DFT results

We ran r2SCAN+rVV10 on a surface Al atom (bonded to 3 N, and to Cl of the adsorbate; 0.1 Å above the adsorbate-free surface's top heavy atom) beside reacted Cl2 (split into Cl (on Al) and Cl (on N)) on AlN(101̄0) (clean surface) (areal coverage of 1.08 per square nanometer) (remark: other products may be lower) and found that its min. Al-N bond distance is 1.87 angstrom, its largest bond length d(Al–N) is 1.97 angstrom and its substrate–adsorbate bond distance d(Al–Cl) is 2.12 angstrom.